When Na3GdCl6 (R-3, no. 148) is calculated with r²SCAN+rVV10 (remark: the crystal is unstable), the ΔE_hydrolysis (to HCl) is -0.20 eV per H₂O.

When Na2TlGdCl6 (R-3, no. 148) is calculated with r²SCAN+rVV10 (remark: the crystal is unstable), the ΔE_hydrolysis (to HCl) is -0.70 eV per H₂O.

When KTiCl3 (Pnma, no. 62) (anion: Cl) is calculated with r²SCAN+rVV10, the ΔE_hydrolysis (to HCl) is -1.87 eV per H₂O.

We ran r²SCAN+rVV10 on cubic K2SnCl6 and found that its ΔE_hydrolysis (to HCl) is 0.48 eV per H₂O.

When S18Cl2 (C2, no. 5) (anion: Cl, start: crystal) is calculated with r²SCAN+D4 (remark: the crystal is unstable), the ΔE_hydrolysis (to HCl) is -0.66 eV per H₂O.

When NaGdCl4 (P-1, no. 2) is calculated with r²SCAN+rVV10, the ΔE_hydrolysis (to HCl) is -0.09 eV per H₂O.

We ran rev-vdW-DF2 on CsTaCl6 (F-43m, no. 216) (remark: the crystal is unstable) and found that its ΔE_hydrolysis (to HCl) is -0.37 eV per H₂O.